First-principles data

LiO (0001)/Li<sub>2</sub>O (111)
functional: r²SCAN+rVV10 with HSE06 band edges
VBO (LiO − Li<sub>2</sub>O): -0.369 eV
CBO (LiO − Li<sub>2</sub>O): -2.67 eV

MgGeAs<sub>2</sub> (101)/Te<sub>2</sub>O<sub>5</sub> (001)
functional: r²SCAN+rVV10 with HSE06 band edges
VBO (MgGeAs<sub>2</sub> − Te<sub>2</sub>O<sub>5</sub>): 2.02 eV
CBO (MgGeAs<sub>2</sub> − Te<sub>2</sub>O<sub>5</sub>): 0.199 eV

orthorhombic CaSnO<sub>3</sub> (010)/AlInAs<sub>2</sub> (100) [zincblende (110)], lattice match 3
functional: r²SCAN+rVV10 with HSE06 band edges
VBO (CaSnO<sub>3</sub> − AlInAs<sub>2</sub>): -2.97 eV
CBO (CaSnO<sub>3</sub> − AlInAs<sub>2</sub>): -0.157 eV

P63mc CuI(0001)A on R-3c Al2O3(0001), fit 2
functional: r²SCAN+rVV10 with HSE06 band edges
VBO (CuI − Al<sub>2</sub>O<sub>3</sub>): 2.80 eV
CBO (CuI − Al<sub>2</sub>O<sub>3</sub>): -2.80 eV

AlInN<sub>2</sub> (100) [wurtzite (11-20)]/SiS<sub>2</sub> (010)
functional: r²SCAN+rVV10 with HSE06 band edges
VBO (AlInN<sub>2</sub> − SiS<sub>2</sub>): 1.37 eV
CBO (AlInN<sub>2</sub> − SiS<sub>2</sub>): 0.00993 eV

TeO<sub>2</sub> (100)/MgSc<sub>2</sub>S<sub>4</sub> (100)
functional: r²SCAN+rVV10 with HSE06 band edges
VBO (TeO<sub>2</sub> − MgSc<sub>2</sub>S<sub>4</sub>): -0.388 eV
CBO (TeO<sub>2</sub> − MgSc<sub>2</sub>S<sub>4</sub>): 1.13 eV

I4/mmm Ca4Sb2O(001) on Pnnm CaCl2(100), fit 2
functional: r²SCAN+rVV10 with HSE06 band edges
VBO (Ca<sub>4</sub>Sb<sub>2</sub>O − CaCl<sub>2</sub>): 3.65 eV
CBO (Ca<sub>4</sub>Sb<sub>2</sub>O − CaCl<sub>2</sub>): -2.03 eV

Ge<sub>2</sub>Sb<sub>2</sub>Te<sub>5</sub> (0001)/SnS<sub>2</sub> (0001)
functional: r²SCAN+rVV10 with HSE06 band edges
VBO (Ge<sub>2</sub>Sb<sub>2</sub>Te<sub>5</sub> − SnS<sub>2</sub>): 2.08 eV
CBO (Ge<sub>2</sub>Sb<sub>2</sub>Te<sub>5</sub> − SnS<sub>2</sub>): 0.133 eV